DFT results

When the step RhF* + H* ⟶ HF* + Rh* on the Rh(111) slab is calculated with harmonic transition-state theory on RPBE//rev-vdW-DF2 (remark: the saddle is only one stage's, and another may be higher; DFT didn't follow the whole path), the log10(k_f/s⁻¹) at 200 °C, per site at unit coverages is 1.7, the log10(k_f/s⁻¹) at 300 °C, per site at unit coverages is 3.7, the log10(k_f/s⁻¹) at 400 °C, per site at unit coverages is 5.0 and the log10 k_b (s⁻¹ per site, unit coverages) at 300 °C is 8.5.
We ran r2SCAN with semicore states on an O atom (bonded to 3 Ga at 1.86 to 2.04 Å) in amorphous 1:3:2 indium-gallium-zinc oxide (defect-free, quenched sample 7) (remark: such values missed their lab check; a learned potential made the glass) and found that its ¹⁷O quadrupole coupling constant (C_Q) is 6.34 MHz.
We ran r2SCAN+rVV10 on rev-vdW-DF2 geometries on an ordered monolayer of the alcohol C12H26O (R-OH → RO* + ½ H2, R = dodecyl) on pristine Mo(110) (remark: not checked against measurements; a small difference, which magnifies errors) and found that its grafting energy per additional molecule between grafting densities of 3.58 and 4.09 nm⁻² (negative = favourable) is -2.6 eV and its grafting energy per additional molecule between grafting densities of 4.09 and 4.77 nm⁻² (negative = favourable) is -2.2 eV.
When the gas-phase reaction WF6 + Si(CH3)(OSiH3)3 → W(CH3)F5 + SiF(OSiH3)3 (second reactant: a molecular model of a methyl; surface modeled: a low-k organosilicate) is calculated with ωB97X-D3(BJ), the R_W–F (reacting bond in reactant 1) is 1.84 Å, the BO_Mayer(W–F) of the reacting bond in reactant 1 is 1.09, the W Hirshfeld charge (first reactant) is 0.99 e, the r(Si-C) for the reacting bond of reactant 2 is 1.84 Å, the Mayer bond order of the reacting Si-C bond in the second reactant is 1.22 and the reaction-site Si charge in the second reactant from Hirshfeld population analysis is 0.57 e.